Simulation summary

When FeSi-type OsSi is calculated with PBEsol, the heat of formation is -0.41 eV/atom. As measured, it has a formation enthalpy of -65.2 kJ/mol, or -0.338 eV/atom (298 K).